First-principles data

We ran MACE-MPA-0 (machine-learned potential) on YPd6Al (space group P4/mmm) and found that its lowest optical phonon frequency at Γ (imaginary shown as negative) is 79.34 cm⁻¹.

We ran PBEsol on NbNi2Si2 (space group I4/mmm) (constrained to the ZrNi2Si2 lattice) and found that its lowest optical phonon frequency at Γ (imaginary shown as negative) is 110.3 cm⁻¹.

When CuAu-ordered AIS is calculated with r2SCAN, the lowest optical phonon frequency at Γ (imaginary shown as negative) is 39.49 cm⁻¹.

When Zr2SbS (space group R3m) is calculated with PBEsol, the lowest optical phonon frequency at Γ (imaginary shown as negative) is 144.6 cm⁻¹, the ab-plane electron-phonon resistivity at 300 K is 30.04 μΩ cm, the phonon-limited resistivity along the c axis at 300 K is 30.50 μΩ cm, the electron-phonon coupling constant λ is 0.583 and the 300 K electron mean free path is 4.566 nm.

When Zn5OSe4 (space group I-4m2) is calculated with HSE06, the lowest optical phonon frequency at Γ (imaginary shown as negative) is 50.46 cm⁻¹.

When HfCuAg (space group I4mm) is calculated with PET-OMat-S (machine-learned potential), the lowest optical phonon frequency at Γ (imaginary shown as negative) is 127.4 cm⁻¹.

When 1T-niobium ditelluride is calculated with LDA, the lowest optical phonon frequency at Γ (imaginary shown as negative) is 113.1 cm⁻¹.

We ran r2SCAN on wolframite-type magnesium molybdate and found that its lowest optical phonon frequency at Γ (imaginary shown as negative) is 110.0 cm⁻¹.

We ran rVV10 on HfZrSe3Te (space group P3m1) (uniaxial strain ε = -2.25% along [1-100]) and found that its lowest optical phonon frequency at Γ (imaginary shown as negative) is 21.92 cm⁻¹.

We ran PET-OMat-S (machine-learned potential) on KNaZn2As2 (space group P-3m1) and found that its lowest optical phonon frequency at Γ (imaginary shown as negative) is 44.45 cm⁻¹.

We ran HSE06 on beta-tungsten monoboride (uniaxial strain ε = +1% along [001]) and found that its lowest optical phonon frequency at Γ (imaginary shown as negative) is 164.3 cm⁻¹.

We ran r2SCAN on SnGe5C2 (space group Cmm2) and found that its lowest optical phonon frequency at Γ (imaginary shown as negative) is 87.76 cm⁻¹.

When CaLu2SbN (space group P4/mmm) is calculated with PET-MAD-S 1.6 (machine-learned potential), the lowest optical phonon frequency at Γ (imaginary shown as negative) is 84.81 cm⁻¹.

When SrSiN2 (space group I-42d) is calculated with PET-MAD-S 1.6 (machine-learned potential), the lowest optical phonon frequency at Γ (imaginary shown as negative) is 138.9 cm⁻¹.

When V2Cr3 (space group I4/mmm) is calculated with PBEsol, the lowest optical phonon frequency at Γ (imaginary shown as negative) is 138.4 cm⁻¹.

We ran PBE0-1/3 on SrCO3 (strontium carbonate) (space group R3m) and found that its lowest optical phonon frequency at Γ (imaginary shown as negative) is 97.73 cm⁻¹.

We ran PET-OMat-S (machine-learned potential) on TaTiCN (space group Pmm2) and found that its lowest optical phonon frequency at Γ (imaginary shown as negative) is 144.6 cm⁻¹.

We ran r2SCAN on La2In2O2Se3S (space group Pmc21) and found that its lowest optical phonon frequency at Γ (imaginary shown as negative) is -40.62 cm⁻¹.

We ran AM05 on Mg3GaN (space group Pm-3m) and found that its lowest optical phonon frequency at Γ (imaginary shown as negative) is 154.7 cm⁻¹.

When K2NiF4-type C2S is calculated with MACE-MPA-0 (machine-learned potential), the lowest optical phonon frequency at Γ (imaginary shown as negative) is 181.2 cm⁻¹.

We ran PBEsol on Sc2InGa2N5 (space group I4mm) and found that its lowest optical phonon frequency at Γ (imaginary shown as negative) is -64.47 cm⁻¹.

When CaZrN2 (space group R-3m) (pressure: 4.5 GPa) is calculated with PBEsol, the lowest optical phonon frequency at Γ (imaginary shown as negative) is 160.2 cm⁻¹, the mean κ_lat (T = 300 K) is 17.94 W/m·K, the lattice thermal conductivity κ⊥ (normal to c) at 300 K is 20.46 W/m·K, the lattice thermal conductivity κL along c at 300 K is 12.90 W/m·K and the orientation-averaged phonon thermal conductivity at 300 K for isotopically pure material is 18.61 W/m·K.

When ZnN6 (space group P21/c) (+1% biaxial strain in the (100) plane) is calculated with rVV10, the lowest optical phonon frequency at Γ (imaginary shown as negative) is 30.32 cm⁻¹.

We ran HSE06 on BeIn2SnAs2P2 (space group C2) and found that its lowest optical phonon frequency at Γ (imaginary shown as negative) is 76.17 cm⁻¹.

When Y6MoO12 (space group R-3) (+3% uniaxial strain along [11-20], other dimensions held) is calculated with PBEsol, the lowest optical phonon frequency at Γ (imaginary shown as negative) is 91.20 cm⁻¹, the mean clamped-ion dielectric constant is 4.890 and the long-wavelength refractive index n∞ averaged over polarisation directions is 2.211.

We ran MACE-MPA-0 (machine-learned potential) on L12 Au3Ni and found that its lowest optical phonon frequency at Γ (imaginary shown as negative) is 76.75 cm⁻¹.

When TiAl3 (space group Pm-3m) (on the lattice of TiRu3) is calculated with HISS+SOC, the lowest optical phonon frequency at Γ (imaginary shown as negative) is 332.1 cm⁻¹.

We ran r2SCAN on Te2SeSO8 (space group Cm) (+1% biaxial strain in the (010) plane) and found that its lowest optical phonon frequency at Γ (imaginary shown as negative) is -80.75 cm⁻¹, its mean clamped-ion dielectric constant is 4.159 and its long-wavelength refractive index n∞ averaged over polarisation directions is 2.039.

As measured, ZnSiO3 (amorphous) has a refractive index of 1.65 (at 589 nm). We ran r²SCAN+D3(BJ) on ilmenite-type zinc metasilicate and found that its lowest optical phonon frequency at Γ (imaginary shown as negative) is 151.9 cm⁻¹, its mean clamped-ion dielectric constant is 3.527, its long-wavelength refractive index n∞ averaged over polarisation directions is 1.878 and its extraordinary minus ordinary refractive index is 0.023.

When ScAgCd2 (space group Fm-3m) ((111)-plane biaxial strain: -0.8%) is calculated with HSE06, the lowest optical phonon frequency at Γ (imaginary shown as negative) is 101.1 cm⁻¹.

When CsAlF4 (cesium tetrafluoroaluminate) (space group P4/mmm) (constrained to the RbAlF4 lattice) is calculated with r2SCAN, the lowest optical phonon frequency at Γ (imaginary shown as negative) is 104.1 cm⁻¹.

When Lu2Rh2Sb (space group Immm) is calculated with PET-OMat-S (machine-learned potential), the lowest optical phonon frequency at Γ (imaginary shown as negative) is 73.13 cm⁻¹.